First-principles data

compound, system, method, nearest-neighbour N_ads–Ru_surf distance [angstrom], d(N–H) in the adsorbate [angstrom]
CH₃-precovered Ru(0001) (5.9 CH₃ per nm²) with adsorbed NH₂, 1.02 nm² cell, rev-vdW-DF2, 2.13, 1.02